First-principles data

Within hybrid DFT (HSE06), As1 C4 P1 Se2 Sn8 in Imm2, No. 44 (remark: doubtful: it includes the strain energy of another functional's geometry) is found to have a formation energy referenced to the P-6m2 phases of Sn₄C₂AsSe and Sn₄C₂PSe of 1.423 meV per atom.